{"formula": "Fe₄SSb₄Se₃", "sg": "P1", "xc": "r²SCAN", "lattice parameter a [Å]": 6.052, "cell length b [Å]": 6.157, "lattice parameter c [Å]": 6.158, "density [g cm⁻³]": 7.706, "average nearest-neighbor distance [Å]": 2.370, "shortest bond length from S to its first coordination sphere [Å]": 2.222}
{"formula": "Br₆NbV", "sg": "Fm3̄m", "xc": "LDA", "mean density of states in a window of roughly ±0.2 eV centred on EF [states/eV per atom]": 0.789, "spin polarisation in the vicinity of the Fermi level [%]": -13.89, "max. atomic spin moment ms [μ_B]": 2.262}